{"compound": "cubic barium fluoride", "system": "cesium replacing barium (CsBa), 12.5% Cs", "method": "PBE", "a [Å]": 6.339, "average distance from the dopant site to its 8 nearest neighbors [Å]": 2.941, "volume change per atom [%]": 3.383}
{"compound": "ruthenium palladium nickel germanide RuPd2NiGe2", "space_group": "#115", "system": "gold replacing palladium (AuPd), 1 in 8", "method": "PBEsol", "a [Å]": 3.663, "c [Å]": 6.382, "average distance from the dopant site to its 13 nearest neighbors [Å]": 2.909, "volume change per atom [%]": 1.079}
{"compound": "HfTeF2", "space_group": "#123", "system": "bismuth replacing hafnium (BiHf), 1 in 8", "method": "PBEsol", "a [Å]": 4.180, "c [Å]": 5.556, "average distance from the dopant site to its 4 nearest neighbors [Å]": 2.275, "volume change per atom [%]": 3.838}
{"compound": "ordered SnS0.5Se0.5", "space_group": "#38", "method": "rev-vdW-DF2", "a [Å]": 4.194, "cell parameter along the b axis [Å]": 4.186, "c [Å]": 11.61, "ρ_calc [g/cm³]": 5.676, "mean NN distance [Å]": 2.671, "average layer spacing d_avg [Å]": 5.806}